Calculated properties

| formula | space group | functional | maximum zone-centre phonon frequency ω_max of the modelled cell [cm-1] |
|---|---|---|---|
| Y3InGa2N6 | Cm | PET-OMat-S (machine-learned potential) | 586.2 |